compound & system & method & remark & E$_{reversed}$ − E$_{initial}$ (dopants fixed in place) [meV per formula unit] & P$_s$ = ΔP/2 along the c axis [μC/cm²] \\
\hline
Pca21-phase HfO$_2$ in which Zr fills adjacent cation planes normal to a in turn, on 50% of the cation sites & stress-free Hf$_{16}$Zr$_{16}$O$_{64}$ supercell, uniform polarization switching with interchange of the polar and nonpolar layers & r²SCAN & not checked against measurements & 0.0 & 52.1 \\
Pca2₁ HfO$_2$ with Gd on 6.25% and Nb on 6.25% of the cation sites & zero stress, single Hf$_{28}$Gd$_2$Nb$_2$O$_{64}$ SQS cell, homogeneous polarization switching with polar and spacer layers interchanged & GGA-PBEsol & not checked against measurements & -1.7 & 54.0 \\
polar orthorhombic (Pca21) Hf0.5Zr0.5O2 with Nb on 6.25% of the cation sites and N on 3.12% of the anion sites & stress-free, one quasi-random Hf15Zr15Nb2O62N2 cell, uniform polarization reversal with the polar and spacer layers swapping roles & GGA-PBEsol & not checked against measurements & 4.4 & 55.3 \\
Pca2₁ Hf$_{0.5}$Zr$_{0.5}$O$_2$ with 6.25% Ga on cation sites and 3.12% F on anion sites & zero stress, single Hf$_{15}$Zr$_{15}$Ga$_2$O$_{62}$F$_2$ SQS cell, homogeneous polarization switching with polar and spacer layers interchanged & GGA-PBEsol & not checked against measurements & 34.9 & 47.7 \\
Al-doped polar orthorhombic HfO$_2$ (Pca2₁) with Al on 12.5% of cation sites, compensating vacancies on 3.12% of O sites, and the dopants filling adjacent cation planes normal to b in turn & stress-free Hf$_{28}$Al$_4$O$_{62}$ supercell, uniform polarization switching with interchange of the polar and nonpolar layers & r²SCAN+rVV10 & not checked against measurements; includes an atom's hop to another site & -0.1 & 52.5 \\
Hf$_{0.5}$Zr$_{0.5}$O$_2$ (polar orthorhombic, Pca2_1) with Al on 6.25% of cation sites and O-site vacancies of which 1.56% of O sites are compensating and 3.12% uncompensated & zero stress, single Hf$_{15}$Zr$_{15}$Al$_2$O$_{61}$ SQS cell, homogeneous polarization switching with polar and spacer layers interchanged & DFT-LDA & not checked against measurements; an electronic state is unsure & 51.6 & 49.4 \\
HfO$_2$ (polar orthorhombic Pca2₁) doped with Yb on 6.25% of the cation sublattice and charge-balanced by vacancies on 1.56% of O sites & zero stress, single Hf$_{30}$Yb$_2$O$_{63}$ SQS cell, homogeneous polarization switching with polar and spacer layers interchanged & r²SCAN & not checked against measurements & 13.8 & 47.8 \\
ZrO$_2$ (polar orthorhombic Pca2₁) doped with Sc on 6.25% of the cation sublattice and charge-balanced by vacancies on 1.56% of O sites & (001) epitaxial film, biaxial strain of +2%, alloy modelled by one Zr$_{30}$Sc$_2$O$_{63}$ SQS, spatially uniform switching via a tetragonal structure & GGA-PBEsol & not checked against measurements; the tetragonal structure is no minimum here, so the path may pass by others & 4.6 & 43.3 \\
Pca2₁ HfO$_2$ with Lu on 6.25% and Ta on 6.25% of the cation sites & zero stress, single Hf$_{28}$Lu$_2$Ta$_2$O$_{64}$ SQS cell, homogeneous polarization switching with polar and spacer layers interchanged & GGA-PBEsol & not checked against measurements & -1.2 & 54.3 \\
HfO$_2$ (polar orthorhombic Pca2₁) doped with Ba on 3.12% of the cation sublattice and charge-balanced by vacancies on 1.56% of O sites & (001) epitaxial film, biaxial strain of +1%, alloy modelled by one Hf$_{31}$BaO$_{63}$ SQS, spatially uniform switching via a tetragonal structure & r²SCAN & not checked against measurements; the tetragonal structure is no minimum here, so the path may pass by others & 44.6 & 43.1 \\
ZrO$_2$ (polar orthorhombic Pca2₁) doped with Mg on 3.12% of the cation sublattice and charge-balanced by vacancies on 1.56% of O sites & film orientation (001), biaxial strain +1%, one Zr$_{31}$MgO$_{63}$ SQS, switching path: uniform, polar ↔ spacer layer swap & r²SCAN & not checked against measurements & 15.0 & 43.4 \\
Pca2₁ ZrO$_2$ with Al on 6.25% and Ta on 6.25% of the cation sites & zero stress, single Zr$_{28}$Al$_2$Ta$_2$O$_{64}$ SQS cell, homogeneous polarization switching with polar and spacer layers interchanged & GGA-PBEsol & not checked against measurements & 8.6 & 48.4 \\